Computed values

r2SCAN+rVV10 gives (Zn, Ge) co-doped layered hexagonal AlN with 8.33% Zn and 8.33% Ge on the cation sites, layers held flat (stress-free, one quasi-random Al40Zn4Ge4N48 cell) (remark: not checked against measurements) an energy relative to the wurtzite phase of 269.2 meV per formula unit.